Calculated properties

GaZn$_{3}$Ca (I4mm, no. 107) was studied in MS0, where its density of states within about 0.4 eV of the Fermi level equals 0.378 states/eV per atom. Within HSE, Pb substituting for W in WGe2 (I4/mmm) (20% Pb) is found to have a density of states within about 0.4 eV of the Fermi level of 0.305 states/eV per atom. A neutral selenium vacancy defect (site 2 of 2) in Y$_{6}$SiAs$_{2}$Se$_{3}$ (C2/m, no. 12) (36-atom supercell) was studied in mTASK, where its density of states within about 0.4 eV of the Fermi level equals 0.263 states/eV per atom. Within HSE, a boron dopant on a carbon site (9-fold site) in CrTiC (P$\bar{6}$2m, no. 189) (substituted fraction x = 1/9) is found to have a density of states within about 0.4 eV of the Fermi level of 0.135 states/eV per atom, a spin polarisation near the Fermi level of -45.81 %, a net spin moment of the cell of 12.6 μB and a largest spin moment on one atom of 1.875 μB. Within rMS-RPBEl, RhMn$_{4}$Ta (F$\bar{4}$3m, no. 216) (remark: doubtful: the average over energy may be far from the value at the Fermi level itself, and can even change the other way) is found to have a density of states within about 0.4 eV of the Fermi level of 1.250 states/eV per atom. A manganese dopant on a palladium site in Al$_{2}$Pd (Fm$\bar{3}$m, no. 225) (substituted fraction x = 1/16) was studied in HSE (remark: doubtful), where its density of states within about 0.4 eV of the Fermi level equals 0.284 states/eV per atom and its net spin moment of the cell equals 4.078 μB. Within r²SCAN, a neutral Cu vacancy (site 1 of 2) in Ti2IrPtCu2Al2 (P-4m2) (32-atom cell) is found to have a density of states within about 0.4 eV of the Fermi level of 0.546 states/eV per atom. Within r²SCAN, a neutral Sb vacancy in Hf6VSb2 (P31m) (27-atom cell) is found to have a density of states within about 0.4 eV of the Fermi level of 0.791 states/eV per atom. Within GGA-PBEsol, Sn$_{4}$Se$_{5}$ (I4/m, no. 87) is found to have a density of states within about 0.4 eV of the Fermi level of 0.451 states/eV per atom. A lithium dopant on a zinc site in ZnCo$_{2}$Y$_{2}$ (P4/mbm, no. 127) (substituted fraction x = 1/6) was studied in HSE (remark: doubtful: it relaxed to a cell whose proportions differ from the given one's by over 8%), where its density of states within about 0.4 eV of the Fermi level equals 0.449 states/eV per atom, its spin polarisation near the Fermi level equals -1.84 %, its net spin moment of the cell equals 10.94 μB and its largest spin moment on one atom equals 1.813 μB. A magnesium dopant on a titanium site in WNb$_{4}$TiC$_{4}$ (P$\bar{1}$, no. 2) (substituted fraction x = 1/4) was studied in GGA-PBEsol, where its density of states within about 0.4 eV of the Fermi level equals 0.385 states/eV per atom. Within HSE, a platinum dopant on a copper site in CuTi$_{5}$ (Cmmm, no. 65) (substituted fraction x = 1/6) is found to have a density of states within about 0.4 eV of the Fermi level of 0.863 states/eV per atom. L12 Pd$_{3}$Fe was studied in LDA, where its density of states within about 0.4 eV of the Fermi level equals 1.073 states/eV per atom, its spin polarisation near the Fermi level equals -52.57 % and its largest spin moment on one atom equals 3.197 μB. Experiment gives it an ordered moment of 2.73 μB (AuCu3 type, for Fe, literature value, atomic order possibly incomplete). Ca2Ni4ZnP3 (C222) was studied in HSE, where its density of states within about 0.4 eV of the Fermi level equals 0.355 states/eV per atom. Within GGA-PBEsol, GaCuLaMg (F$\bar{4}$3m, no. 216) is found to have a density of states within about 0.4 eV of the Fermi level of 0.437 states/eV per atom. A tin dopant on a silicon site in A15 trimolybdenum silicide (Pm$\bar{3}$n, no. 223) (substituted fraction x = 1/8) was studied in LDA, where its density of states within about 0.4 eV of the Fermi level equals 0.503 states/eV per atom. A neutral O vacancy (site 6 of 8) in NbTi3O8 (Cm) (36-atom cell) was studied in BEEF-vdW, where its density of states within about 0.4 eV of the Fermi level equals 0.509 states/eV per atom. Within HSE, VHf$_{2}$N$_{3}$ (P$\bar{3}$m1, no. 164) (remark: doubtful) is found to have a density of states within about 0.4 eV of the Fermi level of 0.386 states/eV per atom. Within GGA-PBEsol, a germanium dopant on an aluminum site (site 3 of 3) in Al$_{3}$Au$_{8}$ (R$\bar{3}$c, no. 167) (substituted fraction x = 1/12) is found to have a density of states within about 0.4 eV of the Fermi level of 0.211 states/eV per atom. Co substituting for Ge in Y5Ge3 (P63/mcm) (16.7% Co) was studied in LDA, where its density of states within about 0.4 eV of the Fermi level equals 0.801 states/eV per atom. Within r²SCAN-L, Pd15SeTe16 (P-3m1) is found to have a density of states within about 0.4 eV of the Fermi level of 0.558 states/eV per atom. Within GGA-PBEsol, HfZrNi2Ge4 (P4mm) is found to have a density of states within about 0.4 eV of the Fermi level of 0.618 states/eV per atom. A neutral Mg-on-Ag antisite (8-fold site) in Mg3Ag4Al (R-3m) (32-atom cell) was studied in SOGGA, where its density of states within about 0.4 eV of the Fermi level equals 0.257 states/eV per atom. Within LDA, Y2ScInN (P4/mmm) is found to have a density of states within about 0.4 eV of the Fermi level of 0.491 states/eV per atom.